We ran r2SCAN+rVV10 on orthorhombic Sr3Pd4Sb4 [Immm] and found that its real part of the dielectric function at 633 nm is -1.8 and its imaginary permittivity ε″ at 633 nm is 9.1.
When trigonal KPuVCl6 [P-31c] is calculated with r2SCAN+U, the largest local spin moment inside an integration sphere is 4.72 Bohr magnetons.
When monoclinic Gd3Y13O24 [C2] is calculated with r²SCAN, the bulk/shear modulus ratio is 2.28, the v_l is 6.49 km/s, the transverse elastic wave velocity v_t is 3.41 km/s, the average sound speed v_avg is 3.82 km/s, the Debye temperature (Θ_D) is 460 K and the lower limit of lattice thermal conductivity is 1.2 W m⁻¹ K⁻¹.
When tetragonal ScPtAl5 [P4/mmm] is calculated with r²SCAN, the average QTAIM atomic volume of Sc is 11.6 Å3, the average QTAIM atomic volume of Pt is 38.9 Å3 and the average QTAIM atomic volume of Al is 13.9 Å3.